When tetrakis(dimethylamido)hafnium adsorbed on a full inhibitor layer of butanoic acid (bound by nPrCOOH → C4H7O* + O* + ½ H2; 4.0 per nm²), less one molecule per cell, on clean (110) surface of tungsten (10 Pa gas pressure, 1.48 nm² cell) is calculated with transition-state theory on rev-vdW-DF2//r2SCAN+rVV10 (remark: not checked against measurements; with estimated vibrations), the log10 of the equilibrium fractional coverage by the intact molecule, ignoring reactions (250 °C) is -5.6.

When (cyclopentadienyl)trimethoxohafnium adsorbed on amorphous Si3N4, surface groups: 4.3 NH2/nm² + 4.3 NH/nm² (10 Pa gas pressure, 1.16 nm² cell) is calculated with transition-state theory on rev-vdW-DF2//r2SCAN+rVV10 (remark: not checked against measurements; one patch of a glass that a learned potential made; the slab has a lower form), the log10 of the equilibrium fractional coverage by the intact molecule, ignoring reactions (250 °C) is -9.9.

We ran transition-state theory on rev-vdW-DF2//r2SCAN+rVV10 on (2,4-dimethylpentadienyl)(ethylcyclopentadienyl)ruthenium adsorbed on a full inhibitor layer of (dimethylamino)trimethylsilane (bound by SiMe3(NMe2) + H* → SiC3H9* + C2H7N; 2.8 per nm²), less one molecule per cell, on amorphous SiO2 surface with an OH density of 4.1 nm⁻² (10 Pa gas pressure, 1.45 nm² cell) (remark: not checked against measurements; one patch of a glass that a learned potential made; the slab has a lower form; with estimated vibrations) and found that its log10 of the equilibrium fractional coverage by the intact molecule, ignoring reactions (250 °C) is -9.1.

When ethanol adsorbed on clean (0001) surface of ruthenium (10 Pa gas pressure, 1.01 nm² cell) is calculated with transition-state theory on optB88-vdW//r2SCAN+rVV10 (remark: not checked against measurements), the log10 of the equilibrium fractional coverage by the intact molecule, ignoring reactions (250 °C) is -4.4.